Calculated properties

α-quartz SiO2 (P3221), Mg on Si's site next to N on O's site, charge -1, spin 1, about C1 symmetry, nucleus: O with 2 Si at 1.60 to 1.61 Å, 2.7 Å from the atom with the most spin by hybrid DFT (HSE06) → isotropic ¹⁷O hyperfine coupling a -5.88 MHz, axial ¹⁷O hyperfine coupling b (A∥ = a + 2b) -1.81 MHz, quadrupole coupling eQVzz/h of ¹⁷O -5.25 MHz, field-gradient asymmetry η 0.13, net spin on the atom (in its Voronoi cell) 0.022 electrons, net s spin on the atom (in its PAW sphere) 0.002 electrons